Simulation summary

Q: What does PBEsol on r²SCAN+rVV10 geometries give for Al-substituted rutile TiO2 with interstitial hydrogen (8-f.u. supercell, 1 Al_Ti, 1 H_i) ((001) film, 0% biaxial misfit strain, most stable of the configurations tested, P1 phase, ideal rutile frame with a ≤ b) (remark: not checked against measurements)?
A: The mean Al Born charge Z* parallel to a is 3.59 e, the mean Born effective charge Z*_bb of Al is 3.53 e, the avg. Al Born effective charge (BEC, cc component) is 3.88 e, the mean Ti Born charge Z* parallel to a is 5.72 e, the mean Born effective charge Z*_bb of Ti is 5.89 e and the avg. Ti Born effective charge (BEC, cc component) is 6.93 e.

Task: estimate the PBEsol on r²SCAN+rVV10 geometries result for Al-substituted rutile TiO2 (16-f.u. supercell, 2 Al_Ti, 1 oxygen vacancy) (coherent epitaxial (101) film on SnO2, most stable of the arrangements tested, P1 structure, in the ideal rutile frame) (remark: not checked against measurements; the rutile cell can't hold a distortion that may lower it; for one orientation of the dopants).
Answer: mean Al Born charge Z* parallel to a 3.88 e, mean Born effective charge Z*_bb of Al 3.89 e, avg. Al Born effective charge (BEC, cc component) 3.58 e, mean Ti Born charge Z* parallel to a 4.92 e, mean Born effective charge Z*_bb of Ti 4.93 e and avg. Ti Born effective charge (BEC, cc component) 6.71 e

Task: estimate the PBEsol on r²SCAN+rVV10 geometries result for Al-substituted rutile TiO2 (16-f.u. supercell, 2 Al_Ti, 1 oxygen vacancy) (lowest arrangement found, (001) film at -1% biaxial strain, space group Fmm2, the ideal rutile cell's axes a ≤ b) (remark: not checked against measurements; the rutile cell can't hold a distortion that may lower it).
Answer: mean Al Born charge Z* parallel to a 3.92 e, mean Born effective charge Z*_bb of Al 3.92 e, avg. Al Born effective charge (BEC, cc component) 3.45 e, mean Ti Born charge Z* parallel to a 5.58 e, mean Born effective charge Z*_bb of Ti 5.58 e and avg. Ti Born effective charge (BEC, cc component) 7.10 e

Task: estimate the PBEsol on r²SCAN+rVV10 geometries result for Ruddlesden-Popper Sr2TiO4 with 2 Sr replaced by La and 2 Ti replaced by Al per 4 formula units (lowest arrangement found, stress-free, space group Pmma, the ideal Ruddlesden-Popper cell's axes a ≤ b) (remark: not checked against measurements).
Answer: mean Al Born charge Z* parallel to a 3.83 e, mean Born effective charge Z*_bb of Al 3.83 e, avg. Al Born effective charge (BEC, cc component) 3.07 e, mean Ti Born charge Z* parallel to a 5.32 e, mean Born effective charge Z*_bb of Ti 5.32 e and avg. Ti Born effective charge (BEC, cc component) 4.90 e

Q: What does PBEsol on r²SCAN+rVV10 geometries give for Al-substituted rutile TiO2 with interstitial hydrogen (8-f.u. supercell, 1 Al_Ti, 1 H_i) ((110) layer lattice-matched by strain to RuO2, lowest in energy of the arrangements tried, space group P1, parent rutile cell axes with a ≤ b) (remark: not checked against measurements)?
A: The mean Al Born charge Z* parallel to a is 3.64 e, the mean Born effective charge Z*_bb of Al is 3.57 e, the avg. Al Born effective charge (BEC, cc component) is 3.82 e, the mean Ti Born charge Z* parallel to a is 5.87 e, the mean Born effective charge Z*_bb of Ti is 6.02 e and the avg. Ti Born effective charge (BEC, cc component) is 6.55 e.

Q: What does PBEsol on r²SCAN+rVV10 geometries give for Ruddlesden-Popper Sr4Ti3O10 with 2 Sr replaced by La and 2 Ti replaced by Al per 2 formula units (lowest arrangement found, stress-free, space group C2, the ideal Ruddlesden-Popper cell's axes a ≤ b) (remark: not checked against measurements)?
A: The mean Al Born charge Z* parallel to a is 3.77 e, the mean Born effective charge Z*_bb of Al is 3.77 e, the avg. Al Born effective charge (BEC, cc component) is 3.44 e, the mean Ti Born charge Z* parallel to a is 6.24 e, the mean Born effective charge Z*_bb of Ti is 6.24 e and the avg. Ti Born effective charge (BEC, cc component) is 5.42 e.

Task: estimate the PBEsol on r²SCAN+rVV10 geometries result for anatase TiO2 with 2 Al for Ti and 1 O vacancy in 8 formula units (lowest arrangement found, stress-free, space group P-1, the ideal anatase cell's axes a ≤ b) (remark: not checked against measurements; the anatase cell is partly reconstructed; a lower form of the anatase cell exists).
Answer: mean Al Born charge Z* parallel to a 3.39 e, mean Born effective charge Z*_bb of Al 2.79 e, avg. Al Born effective charge (BEC, cc component) 3.63 e, mean Ti Born charge Z* parallel to a 5.12 e, mean Born effective charge Z*_bb of Ti 5.16 e and avg. Ti Born effective charge (BEC, cc component) 4.95 e

Q: What does PBEsol on r²SCAN+rVV10 geometries give for Al-substituted rutile TiO2 (16-f.u. supercell, 2 Al_Ti, 1 oxygen vacancy) (epitaxial (110) film at 50% of the coherent strain on MoO2, lowest in energy of the configurations tested, space group Cm, referred to ideal rutile axes, a ≤ b) (remark: not checked against measurements; the rutile cell can't hold a distortion that may lower it; for one orientation of the dopants)?
A: The mean Al Born charge Z* parallel to a is 3.88 e, the mean Born effective charge Z*_bb of Al is 3.88 e, the avg. Al Born effective charge (BEC, cc component) is 3.50 e, the mean Ti Born charge Z* parallel to a is 5.30 e, the mean Born effective charge Z*_bb of Ti is 5.30 e and the avg. Ti Born effective charge (BEC, cc component) is 7.09 e.

Q: What does PBEsol on r²SCAN+rVV10 geometries give for rutile TiO2 with 1 Al for Ti and 1 interstitial H in 8 formula units (lowest arrangement found, (110) film clamped to the lattice of IrO2, space group P1, the ideal rutile cell's axes a ≤ b) (remark: not checked against measurements)?
A: The mean Al Born charge Z* parallel to a is 3.66 e, the mean Born effective charge Z*_bb of Al is 3.58 e, the avg. Al Born effective charge (BEC, cc component) is 3.82 e, the mean Ti Born charge Z* parallel to a is 5.82 e, the mean Born effective charge Z*_bb of Ti is 5.95 e and the avg. Ti Born effective charge (BEC, cc component) is 6.15 e.

Task: estimate the PBEsol on r²SCAN+rVV10 geometries result for the 8-formula-unit perovskite SrTiO3 cell containing 1 Al in place of Ti and 1 H on interstitial sites (lowest-energy config. found, stress = 0, SG P1, pseudocubic a ≤ b ≤ c) (remark: not checked against measurements).
Answer: mean Al Born charge Z* parallel to a 4.05 e, mean Born effective charge Z*_bb of Al 3.55 e, avg. Al Born effective charge (BEC, cc component) 4.13 e, mean O Born charge Z* parallel to a -3.03 e, mean Born effective charge Z*_bb of O -2.95 e and avg. O Born effective charge (BEC, cc component) -3.05 e

Task: estimate the PBEsol on r²SCAN+rVV10 geometries result for rutile TiO2 with 2 Al for Ti and 1 O vacancy in 8 formula units (lowest arrangement found, (101) film clamped to the lattice of SnO2, space group P1, the ideal rutile cell's axes) (remark: not checked against measurements).
Answer: mean Al Born charge Z* parallel to a 3.41 e, mean Born effective charge Z*_bb of Al 3.48 e, avg. Al Born effective charge (BEC, cc component) 3.60 e, mean Ti Born charge Z* parallel to a 4.60 e, mean Born effective charge Z*_bb of Ti 4.68 e and avg. Ti Born effective charge (BEC, cc component) 6.22 e